Calculated properties

At the rev-vdW-DF2 level, adsorbed CCHCHO on Ru(0001) shows a net Bader charge on the adsorbate of -0.81 e, a work function change on adsorption (one adsorbate per 1.02 nm²) of -0.47 eV and a highest harmonic wavenumber of the adsorbate of 3044 cm-1.

According to r²SCAN-D4/SMD//B3LYP-D4 with 12 explicit outer waters, the binding of the CN⁻ anion to [Fe(CN)(H2O)5]²⁺ yielding [Fe(CN)2(H2O)4]⁺ + H2O in water (ligand, in any protonation state: cyanide) (remark: the same calculation in ωB97M-V/SMD missed its lab check; the method's mean absolute error on like measurements is 1.9 log units; a structure keeps a stray imaginary mode) has a log10 of the binding constant at 25 °C of 5.0.

At the ωB97M-V//ωB97X-D3(BJ) level, Br⁻ formation from gaseous MnBr(CO)5 by electron-induced ion-pair dissociation, leaving Mn(CO)5⁺ (remark: not checked against measurements) shows a thermochemical threshold energy at 0 K of 6.72 eV.

According to LAK on r²SCAN geometries, an In atom (neighbours O at 2.05, 2.10, 2.13, 2.16, 2.28 and 2.51 Å; nearest metal Ga at 2.81 Å; 4.12 Å from the defect) at interstitial H (charge 0; as unbonded H; nearest metals Zn at 2.3 Å, Ga at 2.5 Å, Zn at 2.7 Å, Ga at 2.7 Å and In at 2.7 Å) in amorphous InGaZnO_x (In/Ga/Zn molar ratio 1/2/1) (remark: a learned potential made the glass; the isotropic part lacks core polarization; this form is never the stable one in HSE06) has an isotropic ¹¹⁵In hyperfine coupling of 135 MHz, a principal ¹¹⁵In hyperfine value (smallest in size) of 125 MHz, a principal ¹¹⁵In hyperfine value (middle in size) of 126 MHz and a principal ¹¹⁵In hyperfine value (largest in size) of 154 MHz.

At the r²SCAN on r²SCAN+rVV10 geometries level, a Cl atom (in Cl3Hf; bonded to Hf) of reacted HfCl4 (split into Cl3Hf (on Co and Si) and Cl (on Co and Si)) on clean CoSi2(111) surface with Si–Co–Si trilayer termination (at a coverage of 0.91/nm²) (remark: other products may be lower) shows a Bader charge of Cl (ground state) of -0.59 e, a Bader charge of Cl (with the core hole, counting its charge) of 0.04 e and an adsorbate's gain of Bader electrons with the core hole (which overstates the charge transfer) of 0.67.

At the harmonic transition-state theory on rev-vdW-DF2 level, the conversion of adsorbed Ti(NH)I3 to adsorbed Ti(HI)NI2 on the N/Ti-terminated TiN(100) surface (remark: this method missed its lab check on barriers) shows a log10 of the forward rate constant in s⁻¹ (200 °C) of -12.1, a log10 of the forward rate constant in s⁻¹ (300 °C) of -7.7 and a log10 of the forward rate constant in s⁻¹ (400 °C) of -4.5.

At the transition-state theory on ωB97M-V//r²SCAN+rVV10 level, the etch step NF3(g) → F (on 1 Ti) + F (on 2 Ti) + NF (on 1 O), which frees NOF (NF3 breaking its N-F bond) on anatase TiO2(101) without adsorbates (surface unit cell of 1.16 nm²) (remark: not checked against measurements) shows a log10 of the rate of crossing the barrier in s⁻¹ (from the gas at 1 Torr, per free site, 25 °C) of -11.8, a log10 of the rate of crossing the barrier in s⁻¹ (from the gas at 1 Torr, per free site, 250 °C) of -6.0, a log10 of the rate of crossing the barrier in s⁻¹ (from the gas at 1 Torr, per free site, 600 °C) of -2.7, a log10 of the rate constant of crossing the barrier in s⁻¹ (from the adsorbed state, 25 °C) of -7.1, a log10 of the rate constant of crossing the barrier in s⁻¹ (from the adsorbed state, 250 °C) of 1.2 and a log10 of the rate constant of crossing the barrier in s⁻¹ (from the adsorbed state, 600 °C) of 5.7.

According to PBEsol ΔSCF on HSE06 geometries, an N atom (bonded to 4 Ga at 1.94 to 1.96 Å; 5.0 Å from the defect's centre; 1.0 Å into the GaN from the interface at the N face (000-1) of GaN) at interstitial H (charge -1; 0.3 Å into the Al0.25Ga0.75N from the interface at the N face (000-1) of GaN) in a stack of fully strained Al0.25Ga0.75N on (0001) GaN (remark: atoms' shifts narrowly missed their lab check; one small model of the interface; the alloy is an ordered stand-in) has a core-level N 1s binding-energy shift (relative to the mean line inside the GaN without the defect) of -0.30 eV, an initial-state part of the N 1s shift (relative to the mean line inside the GaN without the defect) of -0.32 eV and a final-state (screening) part of the N 1s shift (relative to the mean line inside the GaN without the defect) of 0.02 eV.

According to ωB97X-D3(BJ), gaseous TaCl2(NMe2) (name: dichloro(dimethylamido)tantalum) (remark: a ground state's spin is unsure) has a Hirshfeld charge on the Ta atom of 0.35 e, a Hirshfeld charge on each Cl atom of -0.17 e and a Hirshfeld charge on the dimethylamido ligand of -0.01 e.

At the r2SCAN level, a tungsten interstitial defect in tetragonal PbTiO3 (P4mm, tetragonal) (remark: the spin is unsure; a lower state may be missing; this charge state isn't settled) shows a local moment on the W atom (charge 0, in its PAW sphere) of 1.43 μB.

At the r²SCAN+rVV10 level, RP Sr2TiO4 (stress-free I4/mmm crystal, undistorted RP cell directions, a no longer than b) (remark: not checked against measurements) shows a mean bond angle at the anions that join octahedra of 180.0 degrees.

At the rev-vdW-DF2 on r²SCAN+rVV10 geometries level, Au single atom on pristine 2D hexagonal bilayer SiO2, free-standing (remark: not checked against measurements; a trap on the path costs more to leave) shows a barrier to pass through the sheet from where it lands of 0.61 eV.

According to ωB97M-V//ωB97X-D3(BJ), gaseous LuCl3 (name: lutetium trichloride) has a change in the cation's energy on relaxing from the neutral's geometry of -0.81 eV and a change in the anion's energy on relaxing from the neutral's geometry of -0.13 eV.

According to r²SCAN+rVV10, tetragonal (P42/nmc) Hf0.5Zr0.5O2 with La on 6.25% of the cation sites and Ta on 6.25% of the cation sites (clamped to the polar phase's (001) plane at 0% biaxial strain, in its own lowest orientation, one quasi-random Hf14Zr14La2Ta2O64 cell) (remark: not checked against measurements; the tetragonal cell is distorted, and is tetragonal only on average) has a shortest edge of the pseudocubic cell of 5.079 Å, a middle edge of the pseudocubic cell of 5.107 Å and a longest edge of the pseudocubic cell of 5.272 Å.

At the r²SCAN+rVV10 on r²SCAN geometries level, cleavage through a sheet of interstitial H in the (111) plane of Ir (Fm-3m) (3.91 H per nm² or 1 per 4 primitive cells of the plane, neutral cell, cut between atomic planes 2.22 Å apart) (remark: not checked against measurements) shows a relaxed work of separation (both faces together) of 4.86 J/m².

According to transition-state theory on RPBE//r²SCAN+rVV10, the reaction SiHCl(g) + H* → SiH2Cl* (insertion in a surface bond) at a surface Si atom on hydrogen-passivated silicon (001) surface with 2×1 periodicity (surface cell area 2.36 nm²) (remark: not checked against measurements) has a log10 of the rate of crossing the barrier in s⁻¹ (from the gas at 1 Torr, per free site, 400 °C) of 1.9, a log10 of the rate of crossing the barrier in s⁻¹ (from the gas at 1 Torr, per free site, 600 °C) of 1.9, a log10 of the rate of crossing the barrier in s⁻¹ (from the gas at 1 Torr, per free site, 800 °C) of 1.9 and a log10 of the rate of crossing the barrier in s⁻¹ (from the gas at 1 Torr, per free site, 1000 °C) of 2.0.